Simulation summary

* Ga7 N3 P4 in Cm: r2SCAN lattice parameter along the a axis 6.197 Å, b lattice parameter 3.578 Å, cell length c 20.65 Å